orthorhombic barium zincate (BaZnO2) [Cmcm], (130) slab; r2SCAN (remark: with the H2O split); H2O adsorption energy: -1.33 eV
Y3Fe5O12 [Ia-3d], (100) surface; r2SCAN (remark: with the H2O split); H2O adsorption energy: -2.23 eV